Computed values

Within SevenNet-0 (machine-learned potential), SnTiSe3Te (space group P21/m) (remark: doubtful: it includes the strain energy of another functional's geometry) is found to have an enthalpy of formation of -0.66 eV/atom.

CoCuAl2 (space group Fm-3m) was studied in DFT-PBE, where its enthalpy of formation equals -0.37 eV/atom.

Within DFT-r2SCAN, PbSi5Ge6 (space group Cm) is found to have an enthalpy of formation of 0.10 eV/atom.

ZrPt3Si2Ge2 (space group Pm) was studied in DFT-PBEsol (remark: doubtful: it includes the strain energy of another functional's geometry), where its enthalpy of formation equals -0.55 eV/atom.

Within PBE+U, FeZn2F6 (space group P42/mnm) is found to have an enthalpy of formation of -2.60 eV/atom.

In4NSb3 (space group Amm2) was studied in PET-OMAD-S (machine-learned potential), where its enthalpy of formation equals 0.14 eV/atom.

Within rVV10, CuBi2InSe5 (space group P3m1) (remark: doubtful: it includes the strain energy of another functional's geometry) is found to have an enthalpy of formation of -0.29 eV/atom.

Within DFT (LDA), Ba2TiSnO6 (space group P4/mmm) is found to have an enthalpy of formation of -3.07 eV/atom.

ordered In0.75Ga0.25S (space group P3m1) was studied in PBE+D3(BJ), where its enthalpy of formation equals -0.62 eV/atom.

NbFe6Pb6 (space group P6/mmm) was studied in vdW-DF-cx (remark: doubtful: it includes the strain energy of another functional's geometry), where its enthalpy of formation equals 0.49 eV/atom.

Within MACE-MPA-0 (machine-learned potential), Y2Sc3N5 (space group I4/mmm) is found to have an enthalpy of formation of -1.81 eV/atom.

Within DFT-PBE, Sr3Ru2SnO9 (space group Cmmm) is found to have an enthalpy of formation of -1.90 eV/atom.